Calculated properties

Crystal & Symmetry & Case & Theory & Remark & Binding energy (positive if they attract) [eV] \\
\hline
Mo & Im-3m & B-H pair (interstitial B and interstitial H), 108-site supercell, 2.41 Å apart, sharing 2 host neighbours, B beside 6 Mo, H beside 4 Mo & PBEsol on rescaled r²SCAN geometries & not checked against measurements & 0.066 \\
Cu & Fm$\bar{3}$m & substitutional Ni-P pair (both on Cu sites), 108-site cell, d$_{pair}$ = 4.39 Å, site-to-site distance 4.37 Å, 2 host neighbors in common & r2SCAN & this method missed its lab check on indium's pairs in Cu and Ag; may not be converged with the k-mesh & 0.005 \\
NiSi & Pnma & H_i-O_Ni defect pair (O off-center), MnP structure type, 96 lattice sites, pair separation 4.38 Å, no common host nearest neighbours, H with 3 Ni and 2 Si nearest neighbours, O with 3 Si nearest neighbours & PBEsol on rescaled r²SCAN geometries & not checked against measurements; may include binding to the vacancy beside O & 0.026 \\
Al & Fm$\bar{3}$m & Mg_Al + O_i defect complex, separated by 4.39 Å, 1 host atom adjacent to both, 4 Al around O, 108-site supercell & PBEsol on rescaled r²SCAN geometries & not checked against measurements; may not be converged with the k-mesh & 0.029 \\